Simulation summary

α-Al2O3(0001) hydroxylated to 15.3 bridging OH/nm², reaction O-H* + InMe2(dmp) → O-InMe(dmp)* + CH4 (first ligand exchange; dmp = 3-dimethylaminopropyl), calculated in a cell of 1.37 square nanometers; rev-vdW-DF2//r2SCAN+rVV10 (remark: not checked against measurements; a bond of the adsorbed molecule has already changed); E(pre-reaction complex) − E(surface) − E(gas-phase reactant): -0.93 eV